SnPt2S6 (P-31m), sheet, 1 layer by HSE06@PBE -> electron affinity 4.16 eV
MnP-type PtGe (Pnma), (100) surface, 11.4 Å film by DFT (PBEsol) (remark: doubtful: it includes the strain energy of another functional's geometry) -> surface energy 1.49 J m-2
Tl<sub>4</sub>TiSnF<sub>12</sub> (P-3m1) by DFT-LDA -> unit-cell edge length a 5.823 Å, lattice parameter c 9.245 Å
GaAlPSb(11-20) slab (P3m1), t<sub>film</sub> = 8.2 Å by PET-OMat-S (machine-learned potential) -> surface energy 0.38 J m-2
WMo<sub>2</sub>N<sub>3</sub>(11-20) slab (P-6m2), t<sub>film</sub> = 4.3 Å by DFT (PBE) -> work function φ 4.17 eV
MnCoPdNi (Pmm2), (110) surface, 4.2 Å film by r2SCAN meta-GGA -> DOS near E<sub>F</sub> (about ±0.2 eV) 0.664 states/eV per atom, DOS spin polarization near E<sub>F</sub> -51.03 %, highest spin magnetic moment among all atomic sites 3.895 μ_B
Pt<sub>2</sub>Ni<sub>2</sub>GeSi<sub>3</sub> (P4mm), gallium-on-silicon substitution (next to 4 Ge, 5 Ni and 1 Pt), 1-in-12 doping, with -2% equibiaxial strain parallel to (001) by DFT (PBE) -> unit-cell edge length a 3.291 Å, lattice parameter c 10.04 Å, ⟨d<sub>NN</sub>⟩ (dopant site, 10-fold coordination) 2.660 Å, volume change per atom 0.338 %
Ba<sub>2</sub>SrTi<sub>3</sub>O<sub>9</sub> (Pmm2), neutral oxygen monovacancy (site 5 of 6), vs. pure elements, 30 atoms/cell by DFT (PBE) -> E<sub>f</sub> 5.43 eV
C<sub>2</sub>GeSi<sub>5</sub>(010) slab (Cm), t<sub>film</sub> = 7.1 Å by PET-OMat-S (machine-learned potential) -> surface energy 1.04 J m-2
CoAg(11-20) slab (R-3m), t<sub>film</sub> = 8.1 Å by DFT (PBE) -> mean nearest-neighbour (NN) spacing 2.507 Å, film thickness (nucleus to nucleus) 7.124 Å, minimum nearest-neighbour distance 2.292 Å
CuPt-ordered In2SbAs (R3m), (11-20) surface, 4.4 Å film by HSE06 hybrid DFT -> IP 5.31 eV
Ni<sub>2</sub>TlS<sub>2</sub> (I4/mmm), selenium-on-sulfur substitution, sublattice concentration 1/10 by DFT (PBEsol) -> DOS near E<sub>F</sub> (about ±0.4 eV) 0.909 states/eV per atom